- β-Si3N4 in P63/m, Bi on Si's site, charge -2, spin 1/2, about Cs symmetry: r²SCAN on HSE06 geometries combined contribution of all bismuth atoms to the net spin magnetisation 0.49 electrons, combined contribution of all nitrogen atoms to the net spin magnetisation 0.42 electrons, combined contribution of all silicon atoms to the net spin magnetisation 0.09 electrons
- silicon, substitutional bismuth atom complexed with a substitutional sulfur atom, Q = 0, S = 1/2, point group ~Cs: PBEsol on HSE06 geometries (remark: probably depends on the cell's size) combined contribution of all bismuth atoms to the net spin magnetisation 0.01 electrons, combined contribution of all sulfur atoms to the net spin magnetisation 0.03 electrons, combined contribution of all silicon atoms to the net spin magnetisation 0.96 electrons